Simulation summary

DFT-r2SCAN predicts that BaMg2Ir2 [I4/mmm] has a Vzz(Ir) of 8.21 ×10²¹ V/m², an Ir quadrupolar asymmetry parameter ηQ of 0.00, an absolute value of eQV_zz/h at the iridium nucleus of 162 MHz and a highest Ir NQR frequency of 81.0 MHz.
DFT-r2SCAN gives Ba2Pt2Ag [Immm] a Vzz(Pt) of 34.0 ×10²¹ V/m² and a Pt quadrupolar asymmetry parameter ηQ of 0.78.